DFT results

Hf3Si (space group P42/n); r2SCAN; volume: 20 Å³ per atom